Calculated properties

LDA predicts that polar orthorhombic ZrO₂ (S.G. 29, Pca21), 6.25% O site vacancies, uncompensated (stress-free, Zr32O60 cell, single domain, axis 1 the long one and 3 along the polarization as counted from fluorite) (remark: not checked against measurements) has a d33 of -9.5 pm/V, a d31 of 1.2 pm/V, a d32 of -2.1 pm/V, a d15 of -1.7 pm/V, a d24 of 8.3 pm/V and a d33,f of a substrate-clamped film along the c axis of -9.80 pm/V. LDA gives Be,O-codoped wurtzite GaN with 2.08% of the cation sites occupied by Be and 2.08% of the anion sites by O (stress-free, one quasi-random Ga47BeN47O cell, single domain) (remark: the same calculation in r2SCAN+rVV10 missed its lab check) a d33 of 2.7 pm/V, a d31 of -1.4 pm/V, a d15 of -2.8 pm/V and a d33,f of a substrate-clamped film along the c axis of 2.06 pm/V. r²SCAN+rVV10 predicts that B-doped wurtzite Al₀.₇₅Sc₀.₂₅N with B on 12.5% of cation sites (stress-free, one quasi-random Al30Sc12B6N48 cell, single domain) (remark: this method missed its lab check) has a d33 of 19.9 pm/V, a d31 of -7.1 pm/V, a d15 of -2.0 pm/V and a d33,f of a substrate-clamped film along the c axis of 12.06 pm/V. PBEsol gives Yb-doped wurtzite GaN with Yb on 33.3% of cation sites (stress-free, one quasi-random Ga32Yb16N48 cell, single domain) (remark: the same calculation in r2SCAN+rVV10 missed its lab check) a d33 of 16.3 pm/V, a d31 of -6.7 pm/V, a d15 of -4.6 pm/V and a d33,f of a substrate-clamped film along the c axis of 8.77 pm/V. HSE06 gives Y-doped wurtzite Al₀.₇₅Sc₀.₂₅N with Y on 4.17% of cation sites (stress-free, one quasi-random Al34Sc12Y2N48 cell, single domain) (remark: the same calculation in r2SCAN+rVV10 missed its lab check) a d33 of 16.1 pm/V, a d31 of -6.0 pm/V, a d15 of -2.8 pm/V and a d33,f of a substrate-clamped film along the c axis of 9.57 pm/V. r²SCAN+rVV10 gives polar orthorhombic (Pca21) HfO₂ with Ce on 3.12% of the cation sites (stress-free, one quasi-random Hf31CeO64 cell, single domain, axis 1 the long one and 3 along the polarization as counted from fluorite) (remark: not checked against measurements) a d33 of -2.3 pm/V, a d31 of -2.4 pm/V, a d32 of -1.8 pm/V, a d15 of -2.2 pm/V, a d24 of 6.6 pm/V and a d33,f of a substrate-clamped film along the c axis of -3.64 pm/V. LDA predicts that Sr-doped wurtzite ZnO with Sr on 4.17% of cation sites (stress-free, one quasi-random Zn46Sr2O48 cell, single domain) (remark: the same calculation in r2SCAN+rVV10 missed its lab check) has a d33 of 13.4 pm/V, a d31 of -6.6 pm/V, a d15 of -14.8 pm/V and a d33,f of a substrate-clamped film along the c axis of 6.12 pm/V. r²SCAN+rVV10 predicts that Sn-doped, O-deficient polar orthorhombic Pca2_1 ZrO₂ with Sn on 3.12% of cation sites and uncompensated vacancies on 1.56% of O sites (stress-free, one quasi-random Zr31SnO63 cell, single domain, axis 1 the long one and 3 along the polarization as counted from fluorite) (remark: not checked against measurements) has a d33 of -2.1 pm/V, a d31 of -2.8 pm/V, a d32 of -3.9 pm/V, a d15 of -3.4 pm/V, a d24 of 8.8 pm/V and a d33,f of a substrate-clamped film along the c axis of -4.16 pm/V. PBEsol gives wurtzite Ga0.75Sc0.25N with O on 6.25% of the anion sites and compensating vacancies on 2.08% of the cation sites (stress-free, one quasi-random Ga35Sc12N45O3 cell, single domain) (remark: the same calculation in r2SCAN+rVV10 missed its lab check) a d33 of 10.3 pm/V, a d31 of -4.3 pm/V, a d15 of -3.9 pm/V and a d33,f of a substrate-clamped film along the c axis of 6.27 pm/V. HSE06 gives Ca,O-codoped wurtzite AlN with 8.33% of the cation sites occupied by Ca and 8.33% of the anion sites by O (stress-free, one quasi-random Al44Ca4N44O4 cell, single domain) (remark: the same calculation in r2SCAN+rVV10 missed its lab check) a d33 of 7.4 pm/V, a d31 of -2.9 pm/V, a d15 of -3.1 pm/V and a d33,f of a substrate-clamped film along the c axis of 5.28 pm/V. PBEsol predicts that La- and F-doped o-Hf₀.₅Zr₀.₅O₂ (Pca2₁), La on 6.25% of cation sites and F on 3.12% of anion sites (stress-free, one quasi-random Hf15Zr15La2O62F2 cell, single domain, axis 1 the long one and 3 along the polarization as counted from fluorite) (remark: not checked against measurements) has a d33 of -2.5 pm/V, a d31 of -3.2 pm/V, a d32 of -1.7 pm/V, a d15 of -3.3 pm/V, a d24 of 9.6 pm/V and a d33,f of a substrate-clamped film along the c axis of -4.08 pm/V. LDA gives HfO₂:(La,Nb) in the polar Pca2₁ phase, on 3.12% and 3.12% of cation sites respectively (stress-free, one quasi-random Hf30LaNbO64 cell, single domain, axis 1 the long one and 3 along the polarization as counted from fluorite) (remark: not checked against measurements) a d33 of -2.9 pm/V, a d31 of -1.9 pm/V, a d32 of -1.6 pm/V, a d15 of -1.7 pm/V, a d24 of 8.1 pm/V and a d33,f of a substrate-clamped film along the c axis of -4.11 pm/V. r²SCAN+rVV10 gives HfO₂:(La,Mo) in the polar Pca2₁ phase, on 6.25% and 3.12% of cation sites respectively (stress-free, one quasi-random Hf29La2MoO64 cell, single domain, axis 1 the long one and 3 along the polarization as counted from fluorite) (remark: not checked against measurements) a d33 of -2.6 pm/V, a d31 of -5.1 pm/V, a d32 of -1.7 pm/V, a d15 of -3.3 pm/V, a d24 of 7.3 pm/V and a d33,f of a substrate-clamped film along the c axis of -4.55 pm/V. LDA predicts that Mg-doped wurtzite ZnO with Mg on 50% of cation sites (stress-free, one quasi-random Zn24Mg24O48 cell, single domain) (remark: the same calculation in r2SCAN+rVV10 missed its lab check) has a d33 of 17.7 pm/V, a d31 of -7.9 pm/V, a d15 of -10.6 pm/V and a d33,f of a substrate-clamped film along the c axis of 8.30 pm/V. PBEsol gives wurtzite BeO with Mg on 4.17% of the cation sites (stress-free, one quasi-random Be46Mg2O48 cell, single domain) (remark: not checked against measurements) a d33 of 1.6 pm/V, a d31 of -0.8 pm/V, a d15 of -0.9 pm/V and a d33,f of a substrate-clamped film along the c axis of 1.25 pm/V. r2SCAN gives w-Al₀.₆₇Sc₀.₃₃N with 18.8% Si and 6.25% compensating vacancies on the cation sublattice (stress-free, one quasi-random Al20Sc16Si9N48 cell, single domain) (remark: the same calculation in r2SCAN+rVV10 missed its lab check) a d33 of 21.1 pm/V, a d31 of -7.1 pm/V, a d15 of -1.8 pm/V and a d33,f of a substrate-clamped film along the c axis of 12.63 pm/V.